DD-PBE0 gives H at an interstitial site in amorphous In-Ga-Zn oxide (In:Ga:Zn = 1:3:6 at. ratio) (remark: a learned potential made the glass; not checked against measurements; some of its traps are shallow in r2SCAN, and may ionise in a larger cell) a sample-to-sample standard deviation of the +1/-1 charge-state transition level, between the ground-state sites of each charge of 0.25 eV. r2SCAN+rVV10 gives BuNH2 adsorbed on bare α-MoO3(010) (coverage 0.77 per nm², intact) a surface deformation energy of 1.54 eV, an adsorbate strain energy (distortion/interaction analysis) of 0.06 eV, an interaction energy between the distorted adsorbate and distorted surface of -2.25 eV and a nonlocal correlation contribution to the adsorption energy (dispersion) of -0.34 eV. HSE06 on r2SCAN geometries predicts that an H atom (of a hydroxyl; nearest O at 0.992 and 1.61 Å; its O has Ga at 1.97 Å (which has 6 O), In at 2.21 Å (5 O), In at 2.63 Å (5 O)) at interstitial H (charge -1; as a hydroxyl; nearest metals Ga at 2.4 Å, Ga at 2.4 Å, In at 2.5 Å, In at 2.6 Å and Ga at 3.0 Å) in amorphous indium gallium oxide with an atomic In:Ga ratio of 1:5 (remark: such values missed their lab check, which had only other elements; a learned potential made the glass; metals trap two of the electrons, and in HSE06 such forms are almost never as stable as charge +1) has a ²H QCC (C_Q) of 0.205 MHz and a quadrupolar asymmetry parameter η_Q of 0.09. r2SCAN gives Si:Al (Fd-3m, 3.12 at.% substitutional, N_Al = 1.5×10²¹ cm⁻³) (periodic array of neutral dopants, at the undoped r2SCAN lattice, no spin-orbit coupling) (remark: the same calculation in HSE06 missed its lab check) an optical effective mass of the undoped host at the same hole concentration in the rigid-band approximation of 0.393 mₑ and a bare plasma energy for the same number of holes in the rigid bands of the undoped host of 2.33 eV. PBE0-D3(BJ)//ωB97X-D3(BJ) gives the gas-phase dissociative ionization e⁻ + BCl2(OiPr) → BCl2⁺ + OiPr + 2 e⁻ (remark: not checked against measurements) a thermochemical threshold at 0 K of 13.12 eV. rev-vdW-DF2//r2SCAN+rVV10 gives a neutral Mg atom on In's site in clean (2×2)-reconstructed InN(0001) with indium adatoms (1.30 nm² cell) (remark: r2SCAN+rVV10 missed its lab check; its electronic state is in doubt; the polar slab has an unscreened field) a segregation energy from the fifth atomic layer to an adatom's place (negative if favourable) of 1.34 eV, a segregation energy from the fifth atomic layer to the top atomic layer (a threefold site) (negative if favourable) of -0.48 eV and an energy change on moving the solute from the fifth to the third atomic layer (negative if favourable) of -0.21 eV. HSE06 predicts that oxygen vacancy in amorphous indium–gallium–zinc oxide (In:Ga:Zn atomic ratio 1:3:2) (168-atom sample no. 6, Fermi level at the conduction band minimum, against ½O2) (remark: a learned potential made the glass; not checked against measurements) has a formation energy E^f[X^q] of the lowest-energy site, q = +2 of 2.72 eV and a formation energy E^f[X^q] of the lowest-energy site, q = 0 of 2.53 eV. r2SCAN+rVV10 on rescaled PBEsol geometries predicts that the solute Sn on the (100) surface of Cu (space group Fm-3m) (unreconstructed, with the step along [011], on the vicinal (9 -1 1) surface with terraces 11.4 Å wide, one Sn per 7.6 Å of step, relative to Sn in place of a top-layer Cu atom in the terrace's middle) (remark: not checked against measurements) has a substitutional site energy at a step-edge Cu position of -0.11 eV, a site energy of the solute embedded in the lower terrace in place of a top-layer copper atom at the step foot of 0.40 eV, a site energy E_site as an adatom attached to the step edge (bulk reference for the extra host Cu atom) of 0.11 eV and a site energy as a terrace adatom (extra Cu atom referenced to the bulk) of 0.50 eV. LAK on r2SCAN geometries predicts that an O atom (neighbours Ga at 1.82 Å (which has 4 O), Ga at 1.88 Å (4 O), In at 2.15 Å (4 O); 2.87 Å from the defect) at an O vacancy (charge +1; the missing O was bonded to 1 In and 3 Ga; nearest metals In at 2.0 Å, Ga at 2.1 Å, Ga at 2.2 Å, Ga at 2.4 Å and Ga at 3.1 Å) in amorphous indium gallium oxide with an atomic In:Ga ratio of 1:2 (remark: not checked against measurements; a learned potential made the glass; this form is never the stable one in HSE06) has a ¹⁷O isotropic hfcc of -114 MHz, a principal ¹⁷O hyperfine coupling constant of smallest magnitude of -102 MHz, a ¹⁷O hyperfine principal value (intermediate in magnitude) of -103 MHz and a ¹⁷O HFC tensor principal value of greatest magnitude of -136 MHz. LAK on r2SCAN geometries predicts that an O atom (bonded to 1 In, 1 Ga and 1 Zn; 3.78 Å from the defect) at an O vacancy (charge +2; the missing O was bonded to 1 In, 2 Ga and 1 Zn; nearest metals Ga at 2.1 Å, Ga at 2.2 Å, In at 2.7 Å, Ga at 3.0 Å and Zn at 3.1 Å) in amorphous In-Ga-Zn-O (In:Ga:Zn = 2:1:1) (remark: such values missed their lab check; a learned potential made the glass; includes a lasting rearrangement of the glass) has a ¹⁷O quadrupole coupling constant (C_Q) of 4.36 MHz. r2SCAN+rVV10 gives a vacuum-separated ZrO₂ (101) slab containing 8 cation planes and constructed from the non-centrosymmetric orthorhombic structure (space group Pca2_1) (polar axis c, at -1.5% biaxial strain, with 1 × (OH⁻ added on the positive face and H⁺ added on the negative face) per 36 Å² cell) (remark: not checked against measurements) an effective coordination number (ECoN) of cation layer 7 from the positive polar face of 6.4 and an effective coordination number (ECoN) of cation layer 8 from the positive polar face of 5.1. ωB97M-V//r2SCAN+rVV10 predicts that the reaction Hf(NMe2)4 → HfC8H24N4(H)* (in which the surface's O-H bond parts, with what it took from the surface in brackets; Hf(NMe2)4 = tetrakis(dimethylamido)hafnium) at a full inhibitor layer of benzenethiol (bound by PhSH + OH* → C6H5S* + H2O; 4.2 per nm²) on amorphous HfO₂ surface with an OH density of 6.7 nm⁻² (1.19 nm² cell) (remark: not checked against measurements; an unconfirmed saddle; one patch of a glass that a learned potential made; other bonds change too) has a transition-state level, with the zero of energy at the separated reactants of 1.48 eV, a reaction barrier from the adsorbed state of 2.31 eV and a transition-state energy difference between the inhibited and uninhibited surfaces (inhibited − uninhibited, each at its best site) of 4.12 eV.